DFT results

| Formula | Theory | Remark | Result |
|---|---|---|---|
| junction between SrHfO3 and Ba0.5Ca0.5Zr0.25Ti0.75O3, strained to Ca0.5Pb0.5SnO3 (001) | a dielectric-dependent hybrid + SOC | this method failed a lab check: barrier for electrons | conduction band offset (second layer relative to the first layer) -2.290 eV |
| CaHf0.25Sn0.75O3/SrSn0.5Ti0.5O3 on CaHf0.25Sn0.75O3(001) | a dielectric-dependent hybrid + SOC | this method failed a lab check: barrier for electrons | conduction band offset (second layer relative to the first layer) -0.056 eV |
| junction between AlGaAs (Al content 62.5%) and AlAsP (P content 12.5%), strained to GaAs (001) | HSE06 + SOC | - | conduction band offset (second layer relative to the first layer) -0.257 eV; valence band offset (first layer relative to the second layer) 0.276 eV; calculated band gap Eg of the first layer 1.955 eV; calculated band gap Eg of the second layer 1.974 eV |
| junction between SiGe (Ge content 75%) and SiGe (Ge content 43.75%), strained to Si0.25Ge0.75 (001) | HSE06 + SOC | - | conduction band offset (second layer relative to the first layer) -0.318 eV; valence band offset (first layer relative to the second layer) 0.192 eV; calculated band gap Eg of the first layer 0.925 eV; calculated band gap Eg of the second layer 0.798 eV |
| junction between In0.25Al0.5Ga0.25N and AlGaN (Al content 68.75%), strained to GaN (0001) | HSE06 + SOC | - | conduction band offset (second layer relative to the first layer) 1.010 eV; calculated band gap Eg of the first layer 2.932 eV; calculated band gap Eg of the second layer 4.447 eV |
| In0.75Al0.25As0.875Sb0.125/Al0.125Ga0.875Sb on GaSb(001) | HSE06 + SOC | - | conduction band offset (second layer relative to the first layer) 0.678 eV; valence band offset (first layer relative to the second layer) -0.479 eV; calculated band gap Eg of the first layer 0.517 eV; calculated band gap Eg of the second layer 0.716 eV |
| junction between PbZr0.25Ge0.75O3 and PbTiO3, strained to GdScO3 (001) | a dielectric-dependent hybrid + SOC | this method failed a lab check: barrier for electrons | conduction band offset (second layer relative to the first layer) -0.367 eV |
| CdSe0.625Te0.375/InAs0.3125Sb0.6875 on MgS0.125Te0.875(110) | HSE06 + SOC | a layer has next to no gap; this method failed a lab check: barrier for electrons | conduction band offset (second layer relative to the first layer) -0.192 eV |
| junction between AlAsP (P content 37.5%) and In0.1875Al0.6875Ga0.125P, strained to GaP (001) | HSE06 + SOC | - | conduction band offset (second layer relative to the first layer) 0.082 eV; valence band offset (first layer relative to the second layer) 0.223 eV; calculated band gap Eg of the first layer 1.774 eV; calculated band gap Eg of the second layer 2.079 eV |
| junction between In0.375Ga0.625As0.625P0.375 and GaAsP (P content 6.25%), strained to GaAs0.9375P0.0625 (001) | HSE06 + SOC | - | conduction band offset (second layer relative to the first layer) 0.153 eV; valence band offset (first layer relative to the second layer) -0.025 eV; calculated band gap Eg of the first layer 1.256 eV; calculated band gap Eg of the second layer 1.385 eV |
| junction between GaSb and InAsSb (Sb content 43.75%), strained to GaSb (001) | HSE06 + SOC | a layer has next to no gap | conduction band offset (second layer relative to the first layer) -0.681 eV; valence band offset (first layer relative to the second layer) 0.131 eV; calculated band gap Eg of the first layer 0.589 eV; calculated band gap Eg of the second layer 0.039 eV |
| junction between BaHf0.5Ti0.5O3 and PbHfO3, strained to BaHf0.5Ti0.5O3 (001) | a dielectric-dependent hybrid + SOC | this method failed a lab check: barrier for electrons | conduction band offset (second layer relative to the first layer) 0.140 eV |